Computed values

Task: estimate the r²SCAN+rVV10//rev-vdW-DF2 result for the reaction Ru(dmbd)(CO)3* + O* → Ru(CO)3* + CH3C(CH2)C(CH2)(CH3)O* on Ru(0001) precovered with 5.0 O per nm² (1.59 nm² cell, dmbd: 2,3-dimethylbutadiene) (remark: the same calculation in rev-vdW-DF2 missed its lab check on clean surfaces' barriers; only an estimate, as no saddle converged).
Answer: energy barrier measured from the isolated adsorbed reactants 3.67 eV

Task: estimate the rev-vdW-DF2 result for the reaction TiCl4* + SiI3* → TiCl3* + SiClI3* on Si-terminated C49-TiSi2(021) (axes a < c < b) (remark: this method missed its lab check; the surface itself rearranges; an adsorbate has partly split; close to its periodic image, so may depend on the cell's size; DFT didn't follow the whole path).
Answer: energy barrier measured from the isolated adsorbed reactants 0.26 eV

Task: estimate the r²SCAN+rVV10//rev-vdW-DF2 result for the reaction AlH(CH3)2* + ScBr3* → AlH(CH3)2Br* + ScBr2* on Al/Sc-terminated Al3Sc(111) (remark: the same calculation in rev-vdW-DF2 missed its lab check; the saddle is only one stage's, and another may be higher; DFT didn't follow the whole path; the top lies below the separated reactants or products).
Answer: energy barrier measured from the isolated adsorbed reactants 0.79 eV

Q: What does optB88-vdW//rev-vdW-DF2 give for the reaction MoO2I2* + H* → MoO2I* + HI* on Mo(110) precovered with 10.7 H per nm² (1.12 nm² cell) (remark: the same calculation in rev-vdW-DF2 missed its lab check on clean surfaces' barriers; it may split as it lands; only an estimate, as no saddle converged)?
A: The energy barrier measured from the isolated adsorbed reactants is 2.37 eV.

Task: estimate the RPBE//rev-vdW-DF2 result for the elementary step RhCl(CO)₂* + AlCl₃* → AlCl₄* + Rh(CO)₂* on Al/Rh-terminated RhAl(110) (remark: a lower path, on which other bonds change too, may exist; only an estimate, as no saddle converged).
Answer: energy barrier measured from the isolated adsorbed reactants 0.19 eV

Task: estimate the optB88-vdW//rev-vdW-DF2 result for the reaction CH2CHCHO* + O* → CHCHCHO* + OH* on Cu(111) (remark: the same calculation in rev-vdW-DF2 missed its lab check).
Answer: energy barrier measured from the isolated adsorbed reactants 1.06 eV

Q: What does rev-vdW-DF2 give for the TiCl₄ + AlI₂ → AlClI₂ + TiCl₃ reaction with all species adsorbed on Al-terminated Al₃Ti(110) (remark: this method missed its lab check; the saddle has no imaginary mode on a rigid slab; the program warned about an electronic state)?
A: The energy barrier measured from the isolated adsorbed reactants is 0.45 eV.

Q: What does RPBE//rev-vdW-DF2 give for the MoCl₅ + SiCl₃ → MoCl₄ + SiCl₄ reaction with all species adsorbed on Si-terminated Mo₃Si(110)?
A: The energy barrier measured from the isolated adsorbed reactants is 1.00 eV.

Q: What does r²SCAN+rVV10//rev-vdW-DF2 give for the elementary step CHC* + O* → C2* + OH* on Ir(211) (remark: the same calculation in rev-vdW-DF2 missed its lab check)?
A: The energy barrier measured from the isolated adsorbed reactants is 2.34 eV.

Task: estimate the RPBE//rev-vdW-DF2 result for the reaction TiNBr* + H* → TiN* + HBr* on N/Ti-terminated TiN(100) (remark: freeing the products takes more than this barrier; only an estimate, as no saddle converged; a reactant or product has no intact minimum).
Answer: energy barrier measured from the isolated adsorbed reactants 2.19 eV

Q: What does optB88-vdW//rev-vdW-DF2 give for the reaction Ni(tmeda)* + O* → Ni(CH3N(CH3)CH2CHN(CH3)CH3)* + OH* on Ni(111) (tmeda: tetramethylethylenediamine) (remark: the same calculation in rev-vdW-DF2 missed its lab check; a lower minimum lies just before the saddle)?
A: The energy barrier measured from the isolated adsorbed reactants is 1.78 eV.

Task: estimate the optB88-vdW//rev-vdW-DF2 result for the reaction Ru(EtCp)2* + H* → Ru(EtCp)* + EtCpH* on Al-terminated RuAl(100) (EtCpH: 1-ethylcyclopentadiene) (remark: the same calculation in rev-vdW-DF2 missed its lab check; only an estimate, as no saddle converged).
Answer: energy barrier measured from the isolated adsorbed reactants 2.31 eV